Simulation summary

crystal, symmetry, case, method, surface energy [J/m²]
Ca3Au, Pnma, "(100) surface, ending in Ca over Au", r2SCAN, 0.67
C1 Na1 Np1 O5, "Pmn2₁, #31", "(110)-oriented surface, terminated by Na over O", r2SCAN, 0.59